transition-state theory on optB88-vdW//r²SCAN+rVV10 gives bis(ethylcyclopentadienyl)ruthenium adsorbed on a full inhibitor layer of (tert-butyl)(dimethylamino)dimethylsilane (bound by SiMe2(tBu)(NMe2) + H* → SiC6H15* + C2H7N; 0.7 per nm²) on methylated amorphous SiO2 (a model of SiOCH), with 2.8 Si-CH3 and 1.4 OH per nm² (1.45 nm² cell, gas at 10 Pa) (remark: not checked against measurements; one patch of a glass that a learned potential made; the slab may have a lower form; with estimated vibrations) a lg θ_eq for molecular adsorption at 250 °C, with no reactions considered of -4.7.
transition-state theory on ωB97M-V//r²SCAN+rVV10 gives Hf(NO3)4 adsorbed on β-Si3N4(0001) with 6.0 OH and 6.0 NH per nm² (1.50 nm² cell, gas at 10 Pa) (remark: not checked against measurements; includes a surface proton's move; the slab has a lower form) a lg θ_eq for molecular adsorption at 250 °C, with no reactions considered of 0.0.
transition-state theory on HSE06-D3(BJ)//r²SCAN+rVV10 predicts that MoO2Br2 adsorbed on a full inhibitor layer of bis(dimethylamino)dimethylsilane (bound by SiMe2(NMe2)2 + H* → SiC4H12N* + C2H7N; 1.8 per nm²) on amorphous Al2O3 with 7.2 OH per nm² (1.11 nm² cell, gas at 10 Pa) (remark: not checked against measurements; one patch of a glass that a learned potential made; the slab has a lower form; with estimated vibrations) has a lg θ_eq for molecular adsorption at 400 °C, with no reactions considered of -2.5.
transition-state theory on r²SCAN+rVV10 gives HfCl4 adsorbed on a full inhibitor layer of (dimethylamino)dimethyl(octyl)silane (bound by SiMe2(nOct)(NMe2) → SiC11H26N* + CH3*; 1.3 per nm²) on clean (110) facet of W (1.48 nm² cell, gas at 10 Pa) (remark: not checked against measurements; it binds more strongly between the inhibitors; rates may be too high at low temperature; with estimated vibrations) a lg θ_eq for molecular adsorption at 250 °C, with no reactions considered of -8.3.
transition-state theory on rev-vdW-DF2//r²SCAN+rVV10 predicts that dichlorobis(cyclopentadienyl)hafnium adsorbed on a full inhibitor layer of (dimethylamino)trimethylsilane (bound by SiMe3(NMe2) → SiC5H14N* + ½ H2; 1.9 per nm²), less one molecule per cell, on bare Ru(0001) (1.57 nm² cell, gas at 10 Pa) (remark: not checked against measurements; with estimated vibrations) has a lg θ_eq for molecular adsorption at 250 °C, with no reactions considered of -0.8.